First-principles data

Calculations on Ta3Sc2Zn in P4/mmm with DFT (LDA) yield a DOS near EF (about ±0.2 eV) of 0.957 states/eV per atom.
With DFT-r2SCAN, we obtain for CdScAsS in R3m a lattice parameter a of 4.242 angstrom, a unit-cell parameter c of 20.70 angstrom, a mass density of 4.083 g/cm3, an average distance from each atom to its closest neighbor of 2.539 angstrom and a mean bond length at the S site for 4-fold coordination of 2.586 angstrom.
Calculations on TaZrCGe in P-6m2 with DFT-PBEsol yield an elastic stiffness constant C33 of 273.7 GPa, an elastic stiffness constant C44 of 147.2 GPa, a Poisson's ratio νH in the Hill approximation of 0.351, a speed of sound (longitudinal, polycrystalline) of 5.245 km s⁻¹, a polycrystalline transverse sound velocity of 2.513 km s⁻¹ and a Debye temperature derived from elastic moduli of 341.8 K.
With DFT-HSE06, we obtain for TiAg in Pmma (-2.4% biaxial strain in the (010) plane) (remark: doubtful) a total energy per atom referenced to zero strain of 9.901 meV/atom.
With DFT-PBEsol, we obtain for Cu₃AlGa₂O₆ in C2/m a ⟨d⟩ from the Cu site to its 2 NNs of 1.844 angstrom.
With MACE-MPA-0 (machine-learned potential), we obtain for Ni₂ZnSb in Fm3̄m an enthalpy of formation of -0.1 eV per atom.
With DFT-HSE06, we obtain for Pt₅In in P6̄2m (+1.6% biaxial strain in the (0001) plane) a DOS near EF (about ±0.2 eV) of 0.788 states/eV per atom, a total energy per atom referenced to zero strain of 3.900 meV/atom and an average in-plane stress (tensile positive) of 1.823 GPa.
Calculations on ZrSSe in P21/m (+1.5% biaxial strain in the (100) plane) with rVV10 (remark: without LO-TO splitting) yield a maximum zone-center phonon frequency (no LO-TO splitting) of 293 1/cm.